Simulation summary

crystal  space group  functional  remark  ΔH_mix relative to ScMnCo2C (P4/mmm) and ScMnFe2C (P4/mmm) [meV atom⁻¹]
Sc2Mn2FeCo3C2  Fmmm  HSE06  doubtful: it includes the strain energy of another functional's geometry  17.38